Computed values

r2SCAN on PBEsol geometries predicts that random substitution of nitrogen by oxygen in cubic hafnium(III) nitride (HfN) (Fm3̄m) (2.9 defects per 100 lattice sites, i.e. 6% of the N sublattice) has an approximate relative contribution of hafnium to the PDOS at EF of 83 %, an approximate relative contribution of nitrogen to the PDOS at EF of 16 % and an approximate relative contribution of oxygen to the PDOS at EF of 1 %.

transition-state theory on r2SCAN+rVV10 (no better than guessing on published processes) gives the initial uptake of bis(ethylcyclopentadienyl)ruthenium after the inhibitor (dimethylamino)trimethylsilane (100 Pa; a full layer wherever it stays) on bare Ru(0001) versus 4H-SiC(0001), with one OH on each top Si atom (precursor supplied at 10 Pa) (remark: this method missed its lab check on sticking probabilities; first steps on ideal surfaces, not a film's selectivity; this approach missed its lab check on selectivity; uptake on Ru(0001) is rough; uptake on hydroxylated SiC may be too high) a log10 of the uptake rate on Ru(0001) over that on hydroxylated SiC at 150 °C of 25.9, a log10 of the uptake rate on Ru(0001) over that on hydroxylated SiC at 250 °C of 20.9 and a log10 of the uptake rate on Ru(0001) over that on hydroxylated SiC at 350 °C of 17.5.

ωB97M-V/SMD//B3LYP-D4 gives the intermediate in the aqueous cleavage of the Si-H bond of Si(SiH3)3-H (a cluster model of silicon) by H2F3⁻ (3 further explicit waters, etchant at 1 mol/L, associative path; at this point: adduct) a Wiberg bond order (WBO) of the silicon–hydrogen bond to the leaving group of 0.91, an intrinsic atomic orbital (IAO) charge on the Si center of 0.32 e, an IAO charge on the leaving H of -0.14 e and a Si–F Wiberg index for the newly created bond of 0.24.

r2SCAN+rVV10 gives layered hexagonal phase of AlN containing calcium at 8.33% and silicon at 8.33% of the cation sites, constrained to stay flat (Al₄₀Ca₄Si₄N₄₈ SQS supercell, one configuration, coherent with wurtzite (0001) at +3% biaxial strain) an average Bader charge of Al of 2.52 e, an average Bader charge of Ca of 1.36 e, an average Bader charge of Si of 3.16 e and an average Bader charge of N of -2.48 e.

r2SCAN+rVV10 gives thiophene adsorbed on Ru (0001), bare (1.01 nm² surface unit cell) a shortest distance from the molecule's S to the surface's Ru of 2.34 angstrom, a shortest distance from the molecule's C to the surface's Ru of 2.13 angstrom, a largest relative C–S bond length change (elongation) in the adsorbed molecule of 6 % and a net molecular charge in the adsorbed state (Bader partitioning) of -0.36 e.

HSE06 gives B substituting for Al in normal spinel magnesium aluminium oxide (remark: the host's gap may be too narrow) a (0/+1) level relative to the valence band maximum of 1.12 eV, a (0/+1) level's depth below the conduction band minimum of 6.07 eV, a (−2/0) level relative to the valence band maximum of 6.86 eV and a (−2/0) level's depth below the conduction band minimum of 0.32 eV.

optB88-vdW//rev-vdW-DF2 predicts that the reaction TiBr4* + SiCl3* → TiBr3* + SiBrCl3* on Si-terminated TiSi(210) (axes b < c < a) (remark: the same calculation in rev-vdW-DF2 missed its lab check; close to its periodic image, so may depend on the cell's size; a lower path, on which other bonds change too, may exist; the barrier may be too low, as DFT didn't follow the whole path) has an Ea relative to separately adsorbed reactants of 1.72 eV.

RPBE//rev-vdW-DF2 predicts that SiFI on Si-terminated CoSi₂(111) (remark: the same calculation in rev-vdW-DF2 missed its lab check) has a reaction energy of formation from gaseous HF, SiH₄, HI and H₂ of -2.02 eV.

PBEsol gives monoclinic (P21/c) Hf0.5Zr0.5O2 with Sc on 6.25% of the cation sites and compensating vacancies on 1.56% of the O sites (clamped to the polar phase's (001) plane at +1% biaxial strain, in its own lowest orientation, one quasi-random Hf15Zr15Sc2O63 cell) (remark: not checked against measurements) a mean static relative permittivity at constant strain of 19.8, an out-of-plane static permittivity at fixed strain, long axis along the film normal and twofold axis in plane of 16.6, a tr(ε∞)/3 of 5.10, a lowest principal clamped static permittivity ε^S of 16.4, a second-largest principal static permittivity at constant strain of 21.4 and a largest eigenvalue of the static dielectric tensor at fixed strain of 21.7.

LAK gives cubic CsHgBr₃ (Pm3̄m) (r²SCAN geometry) (remark: without dispersion, so weakly bound layers or chains may lie too far apart; its Fermi surface is small, so slight doping could change this greatly) a resistivity–mean free path product, constant-λ approximation of 230 ×10⁻¹⁶ Ω m².

r2SCAN on HSE06 geometries gives an O self-interstitial in C-type yttrium sesquioxide (charge +1, spin 1/2, about C1 symmetry, nucleus: O with 4 Y at 2.25 to 2.32 Å, 2.75 Å from the atom with the most spin) (remark: in a test radical the isotropic part was over 25% off the all-electron value) a ¹⁷O isotropic hyperfine coupling constant of -3.68 MHz and a ¹⁷O anisotropic hfi parameter (A∥ − a)/2 of -5.84 MHz.

RPBE//r2SCAN+rVV10 gives the reaction O-H* + HfCl4 → O-HfCl3* + HCl (first ligand exchange) on amorphous SiO₂ with a surface OH concentration of 4.1 per nm² (surface cell area 1.45 nm²) (remark: r2SCAN+rVV10 missed its lab check on barriers; one patch of a glass that a learned potential made; the reference surface relaxed to a lower form) an energy barrier measured from the adsorbed state of 0.56 eV, an ETS − E(separated reactants) of 0.63 eV, a barrier for the back reaction of the adsorbed products of 0.32 eV and an energetic span δE, max(Ej − Ei) with state j after state i, desorption included of 0.63 eV.